DFT results

| Compound | Symmetry | Method | Shear modulus of elasticity [GPa] | Young's modulus [GPa] |
|---|---|---|---|---|
| triclinic Be8 Cd31 Ir1 Te40 | P1 | r2SCAN+rVV10 | 17 | 46 |
| orthorhombic Ni5 Si3 Y1 | Pnma | DFT-r2SCAN | 75 | 198 |
| trigonal gadolinium oxyselenide (Gd$_2$O$_2$Se) | P$\bar{3}$m1 | DFT-r2SCAN | 63 | 159 |
| C4N5S3 | P21/c | r2SCAN+rVV10 | 12 | 30 |